Calculated properties

monoclinic Sr2MgTeO6 (C2/m); r²SCAN; volume: 12.4 Å³/atom